Computed values

Compound  Symmetry  Functional  Colour parameter L*  a* (CIELAB colour)  CIELAB b* (+ yellow, − blue)  C* value in CIELAB color space
Al3Co4Ti2  P-3m1, No. 164  r²SCAN  78  -3  -2  4
Hf3NbC4  Cmmm  r²SCAN  69  -3  -1  3
AlIrMnPt  I-4m2, No. 119  r²SCAN  81  -1  -1  1
HfIr2Mg  P4/mmm, No. 123  r²SCAN  79  -3  6  7
Co2Pd  I4/mmm, No. 139  r²SCAN  85  0.00  7  7
AlB  R3m, No. 160  r²SCAN  92  -2  4  4
Cu2Ga2LaSc  P-3m1, No. 164  r²SCAN  73  4  -1  4
Pd2BiSb  Pbcm  r²SCAN  86  1  7  7
AlNiSi2Sr  I-4m2, No. 119  r²SCAN  74  -3  4  5
GePd4Si3Y2  P-4m2, No. 115  r²SCAN  77  6  10  11
GaPtScSi  C2/m, No. 12  r²SCAN  78  1  2  2
hexagonal Bi2Ge2Te5  P-3m1, No. 164  r2SCAN+rVV10  86  0.00  -4  4
MgZr2Sn  P4/mmm  r²SCAN  74  -1  -1  1
As2Pd6Zn  C2/m, No. 12  r²SCAN  81  1  8  8
CuRhSi2Y  I-4m2, No. 119  r²SCAN  74  2  11  12
Ga3La2Pt4Sb  P-4m2, No. 115  r²SCAN  78  -4  10  11
Al4NbZr  F-43m, No. 216  r²SCAN  77  2  0.00  2
CaLaSe2  I41/amd  r2SCAN+rVV10  42  9  7  12
Ba5Sn3  I4/mcm, No. 140  r²SCAN  73  1  8  8
LaAgGa  P-6m2  r²SCAN  80  -3  5  6
ScRhIr6  Fm-3m  r²SCAN  89  0.00  3  3
Ir5TaTi6  Cmmm, No. 65  r²SCAN  83  -1  9  9
Hf2Pd3  Cmcm, No. 63  r²SCAN  67  0.00  4  4
Ba2Pt  Fm-3m  r²SCAN  64  32  28  43